{"compound": "intermetallic PdPtAuIn", "space_group": "Pmmm", "method": "DFT (r2SCAN)", "superconducting transition temperature for μ* = 0.10 [K]": 0.00, "superconducting transition temperature for μ* = 0.16 [K]": 0.00}
{"compound": "YAu2Si2", "space_group": "I4/mmm", "method": "PBEsol + SOC", "superconducting transition temperature for μ* = 0.10 [K]": 0.41, "superconducting transition temperature for μ* = 0.16 [K]": 0.00}